lithium aluminum hydride (space group P2<sub>1</sub>/c), (110) surface
functional: r²SCAN
surface energy σ: 0.52 J m⁻²

HgGa2SnAs4 (space group I-4), (114) surface
functional: r2SCAN+rVV10
surface energy σ: 0.75 J m⁻²

Hf<sub>3</sub>SiC<sub>2</sub> (space group P6<sub>3</sub>/mmc), (10-10) surface
functional: r²SCAN
surface energy σ: 2.06 J m⁻²

Mo<sub>3</sub>Mn (space group P4/mmm), (212) surface
functional: r²SCAN
surface energy σ: 2.83 J m⁻²

La<sub>2</sub>CuAlO<sub>6</sub> (space group R32), (10-11) surface
functional: r²SCAN
remark: may be polar
surface energy σ: 1.56 J m⁻²

Ag<sub>2</sub>TaSbO<sub>6</sub> (space group C2/c), (30-1) surface
functional: r²SCAN
surface energy σ: 0.88 J m⁻²

Cs<sub>2</sub>SrCdI<sub>6</sub> (space group P2<sub>1</sub>/c), (010) surface
functional: r2SCAN+rVV10
surface energy σ: 0.23 J m⁻²

CdMnGeO<sub>4</sub> (space group Pnma), (201) surface
functional: r2SCAN+U+rVV10
surface energy σ: 1.14 J m⁻²

Fe<sub>4</sub>CoB<sub>3</sub> (space group I4/mcm), (101) surface
functional: GGA-PBEsol
surface energy σ: 3.09 J m⁻²

Th<sub>4</sub>AuBi<sub>2</sub>As (space group P4/mmm), (112) surface
functional: r2SCAN+rVV10
surface energy σ: 0.98 J m⁻²

Zr9C8Sb2 (space group R-3m), (0001) surface
functional: r²SCAN
surface energy σ: 0.06 J m⁻²

CuMgCdInSe<sub>4</sub> (space group I-4), (103) surface
functional: r2SCAN+rVV10
surface energy σ: 0.63 J m⁻²

CeMnFeB<sub>6</sub> (space group Imm2), (112) surface
functional: r²SCAN
surface energy σ: 2.57 J m⁻²

Rb<sub>3</sub>AgO (space group Pm-3m), (211) surface
functional: r²SCAN
remark: may be polar
surface energy σ: 0.23 J m⁻²

Na<sub>2</sub>GeS<sub>3</sub> (space group Cmc2<sub>1</sub>), (010) surface
functional: r²SCAN
surface energy σ: 0.30 J m⁻²

NaTi<sub>2</sub>Se<sub>3</sub> (space group P6<sub>3</sub>/mmc), (10-12) surface
functional: r²SCAN
surface energy σ: 0.57 J m⁻²